Calculated properties

Within PBEsol, V2CP MAX phase is found to have an E_f of -0.80 eV atom⁻¹.
Within MACE-MPA-0 (machine-learned potential), Pb2Sn2SeSTe2 (space group Pm) (2/2 SL) is found to have an E_f of -0.42 eV atom⁻¹.
A sheet of CoCl2 was studied in SevenNet-l3i5 (machine-learned potential) (remark: doubtful: it includes the strain energy of another functional's geometry), where its E_f equals -0.58 eV atom⁻¹.
YAlSi (space group Cmcm) was studied in PET-OMAD-S (machine-learned potential), where its E_f equals -0.68 eV atom⁻¹.